DFT results

| Compound | Symmetry | Case | Method | Remark | Result |
|---|---|---|---|---|---|
| trigonal cadmium mercury zinc telluride Cd₃HgZn₂Te₆ | P3m1 | neutral mercury antisite on the tellurium site (site 4 of 6), cell size N_atoms = 36 | HSE06 | - | calculated largest energy gap near the Fermi level 0.591 eV; calculated E_LUMO − E_HOMO 0.000 eV |
| SrCaMo2O8 | I-4m2 | neutral Mo vacancy (site 2 of 2), 36-atom cell | PBE0 | - | calculated largest energy gap near the Fermi level 3.505 eV; calculated E_LUMO − E_HOMO 3.505 eV; net spin magnetisation per cell 6 μ_B; largest on-site spin moment 1.430 μ_B |
| β-nickel diphosphate | - | - | PBEsol | not the ground state | largest on-site spin moment 1.630 μ_B |
| cubic titanium iron carbide TiFe₃C | Pm3̄m | niobium-on-titanium substitution, substituted fraction x = 1/8 | r2SCAN+rVV10 | - | electronic density of states near the Fermi level (within about 0.4 eV) 0.539 states/eV per atom |